## C6H18B3Cl6N3Ge3 in R3c, on the lattice of C6H18B3Cl6N3Si3
DD-RSH-CAM results
calculated band gap: 8.21 eV

## HfNbCS in P3m1
PBEsol results
density of states within about 0.4 eV of the Fermi level: 0.341 states/eV per atom
energy relative to the P-6m2 order: 4.427 meV/atom